Computed values

[r2SCAN ΔSCF on r2SCAN+rVV10 geometries] fluorinated (111) surface of cubic bixbyite Y2O3 with 9.3 F atoms per nm², surface Y atom (bonded to 4 O and 2 F; 0.9 Å below the surface's top heavy atom) (remark: its lab check passed, but had no case like this; one of several forms of this termination; less sure for a transition metal in a compound): core-level Y 3d5/2 binding-energy shift (relative to the substrate's own line) = 1.22 eV, initial-state part of the Y 3d5/2 shift (relative to the substrate's own line) = 0.98 eV, final-state (screening) part of the Y 3d5/2 shift (relative to the substrate's own line) = 0.24 eV